Calculated properties

atomic Ir adsorbed on Ir(111) precovered with 23.3 B per nm², 1.03 nm² cell by rev-vdW-DF2 (remark: this method missed its lab check on clean surfaces; the search may have missed a lower arrangement of the layer) => formation energy against Ir(s) 0.07 eV, ΔΔE_ads vs. clean surface (positive = weaker binding) -1.76 eV
V_C near the interface of SiO2 on polar 4H-SiC surfaces (interface model 3), 1.2 Å into the 4H-SiC from interface 1, the Si face, (0001), of 4H-SiC against SiO2, at a site bonded to 4 Si, Fermi level at the VBM of 4H-SiC, against graphite by hybrid DFT (HSE06) (remark: one site in one model; not converged with the cell's size; not checked against measurements) => formation energy, charge state -2 9.87 eV
CHNH2 adsorbed on η2-CuAl(001) terminated by Al and Cu (axes b < c < a) by RPBE//rev-vdW-DF2 (remark: the same calculation in rev-vdW-DF2 missed its lab check) => formation energy E_f with respect to gaseous CH4, NH3 and H2 1.58 eV
IrAl (No. 221), neutral Ir vacancy (V_Ir) by RPBE on r2SCAN geometries (remark: not checked against measurements) => formation energy referenced to bulk Ir 0.56 eV
HCOO adsorbed on Rh(211) precovered with 1.7 acac per nm², 1.78 nm² cell, acac: acetylacetonate by RPBE//rev-vdW-DF2 (remark: the same calculation in rev-vdW-DF2 missed its lab check on clean surfaces) => formation energy E_f with respect to gaseous H2O, CH4 and H2 1.51 eV
O interstitial near the amorphous HfO2/amorphous Al2O3 interface, located 5.5 Å inside the amorphous Al2O3 layer from interface 1, coordinated by 1 Al + 1 O at charge +1 and by 3 Al at charge -2, Fermi level set to the amorphous HfO2 VBM, chemical potential from the O2 molecule by DFT (r2SCAN) (remark: one site in one model; not converged with the cell's size; not checked against measurements) => formation energy, charge state -2 3.03 eV
W adatom on Si-precovered tetragonal WSi2(112) (Si termination plus 14.5 Si adatoms/nm²), A = 1.24 nm² by optB88-vdW//rev-vdW-DF2 (remark: the same calculation in rev-vdW-DF2 missed its lab check on clean surfaces; an adsorbed state may be short-lived; the search may have missed a lower arrangement of the layer) => formation energy against W(s) 0.88 eV, ΔΔE_ads vs. clean surface (positive = weaker binding) -0.56 eV
atomic H adsorbed on Al/Rh-terminated RhAl(110) precovered with 2.0 Al(CH3) per nm², 1.01 nm² cell by RPBE//rev-vdW-DF2 (remark: the same calculation in rev-vdW-DF2 missed its lab check on clean surfaces) => formation energy relative to H2(g) -0.36 eV, ΔΔE_ads vs. clean surface (positive = weaker binding) 0.00 eV
OH on Si-terminated PtSi(011) (cell axes b < a < c) pre-covered with 7.6 O/nm², A = 1.58 nm² by RPBE//rev-vdW-DF2 (remark: the same calculation in rev-vdW-DF2 missed its lab check on clean surfaces; the surface itself rearranges; the layer rearranges into a lower form than its reference; may include a further rebuilding of the surface) => formation energy relative to H2O(g) and H2(g) -0.69 eV, ΔΔE_ads vs. clean surface (positive = weaker binding) 0.52 eV
substitutional F at the O site in low-density amorphous InGaZnO4 (ρ = 4.75 g/cm³), n-type limit (EF at the CBM), ½F2 and ½O2 reservoirs, O site with pre-defect bonds Zn–O 1.95, 2.00, 2.05 Å and In–O 2.06 Å by DD-PBE0 (remark: a learned potential made the glass; not checked against measurements; one site in one model) => formation energy of the defect in the +1 charge state -0.57 eV
SiH3SiHSiH3 on the Si-terminated tetragonal MoSi2(112) surface at an initial I coverage of 5.6 atoms/nm², A = 1.24 nm² by RPBE//rev-vdW-DF2 (remark: the same calculation in rev-vdW-DF2 missed its lab check on clean surfaces; the surface itself rearranges; the layer rearranges into a higher form than its reference, and a lower one may exist; the search may have missed a lower arrangement of the layer) => formation energy relative to SiH4(g) and H2(g) 1.64 eV, ΔΔE_ads vs. clean surface (positive = weaker binding) 1.91 eV
AlH(CH3) on Al/Ni-terminated NiAl(110) with 3.2 preadsorbed CH2CHCH2 per nm², A = 0.94 nm² by r2SCAN+rVV10//rev-vdW-DF2 (remark: the same calculation in rev-vdW-DF2 missed its lab check on clean surfaces) => formation energy referenced to solid aluminum and CH4 gas -0.76 eV, ΔΔE_ads vs. clean surface (positive = weaker binding) -0.09 eV